Computed values

1. gas-phase reaction Ir(iPr-amd)(cod) → Ir(iPr-amd) + cod, cod: 1,5-cyclooctadiene, iPr-amd: N,N'-diisopropylacetamidinato: ωB97M-V//PBE0-D3(BJ) (remark: not checked against measurements) bond dissociation enthalpy (BDE) at 298 K 461.7 kJ mol⁻¹, free energy change ΔG for the reaction at 298 K, 1 bar 392 kJ mol⁻¹, free energy change ΔG for the reaction at 500 K, 1 bar 344 kJ mol⁻¹, free energy change ΔG for the reaction at 700 K, 1 bar 298 kJ mol⁻¹
2. gas-phase reaction Hf(MeCp)(OMe)3 → Hf(MeCp)(OMe)2 + OMe: CCSD(T)//PBE0-D3(BJ) (remark: not checked against measurements) bond dissociation enthalpy (BDE) at 298 K 476.3 kJ mol⁻¹
3. gas-phase reaction BEt2 → BEt + Et: PBE0-D3(BJ) (remark: not checked against measurements) bond dissociation enthalpy (BDE) at 298 K 325.8 kJ mol⁻¹, reaction entropy at 298 K and 1 bar 176 J/(mol K)
4. gas-phase reaction InHMe2 → InHMe + Me: PBE0-D3(BJ) (remark: not checked against measurements) bond dissociation enthalpy (BDE) at 298 K 258.8 kJ mol⁻¹, reaction entropy at 298 K and 1 bar 149 J/(mol K)
5. gas-phase reaction Mo(CO)5(thf) → Mo(CO)4(thf) + CO, thf: tetrahydrofuran: ωB97M-V//PBE0-D3(BJ) (remark: this method missed its lab check) bond dissociation enthalpy (BDE) at 298 K 133.0 kJ mol⁻¹, free energy change ΔG for the reaction at 298 K, 1 bar 87 kJ mol⁻¹, free energy change ΔG for the reaction at 500 K, 1 bar 54 kJ mol⁻¹, free energy change ΔG for the reaction at 700 K, 1 bar 21 kJ mol⁻¹
6. the gas-phase reaction Rh(EtCp)(chd) → Rh(chd) + EtCp, chd: 1,3-cyclohexadiene: ωB97M(2)//PBE0-D3(BJ) (remark: not checked against measurements; far from the other functionals; a structure keeps a stray imaginary mode) bond dissociation enthalpy (BDE) at 298 K 489.3 kJ mol⁻¹
7. gas-phase reaction Ti(NH2)(NMe2)3 → Ti(NH2)(NMe2)2 + NMe2: r²SCAN-D4//PBE0-D3(BJ) (remark: not checked against measurements) bond dissociation enthalpy (BDE) at 298 K 318.5 kJ mol⁻¹
8. gas-phase reaction Zr(SiH3)4 → Zr(SiH3)3 + SiH3: PBE0-D3(BJ) (remark: not checked against measurements) bond dissociation enthalpy (BDE) at 298 K 220.9 kJ mol⁻¹, reaction entropy at 298 K and 1 bar 146 J/(mol K)
9. gas-phase reaction ZrCl3(Me-amd) → ZrCl2(Me-amd) + Cl, Me-amd: N,N'-dimethylacetamidinato: r²SCAN-D4//PBE0-D3(BJ) (remark: not checked against measurements) bond dissociation enthalpy (BDE) at 298 K 464.5 kJ mol⁻¹
10. gas-phase reaction MnCp(CO)2(PH3) → MnCp(CO)2 + PH3: r²SCAN-D4//PBE0-D3(BJ) (remark: this method missed its lab check; a ground state's spin is unsure) bond dissociation enthalpy (BDE) at 298 K 170.1 kJ mol⁻¹
11. gas-phase reaction HfCp(OiPr)3 → HfCp(OiPr)2 + OiPr: PBE0-D3(BJ) (remark: not checked against measurements) bond dissociation enthalpy (BDE) at 298 K 454.7 kJ mol⁻¹, reaction entropy at 298 K and 1 bar 201 J/(mol K)
12. gas-phase reaction Co(mmp)2 → Co(mmp) + mmp, mmp: 1-methoxy-2-methyl-2-propoxo: ωB97M-V//PBE0-D3(BJ) (remark: not checked against measurements; a ground state's spin is unsure; spin-contaminated) bond dissociation enthalpy (BDE) at 298 K 449.5 kJ mol⁻¹, free energy change ΔG for the reaction at 298 K, 1 bar 386 kJ mol⁻¹, free energy change ΔG for the reaction at 500 K, 1 bar 341 kJ mol⁻¹, free energy change ΔG for the reaction at 700 K, 1 bar 296 kJ mol⁻¹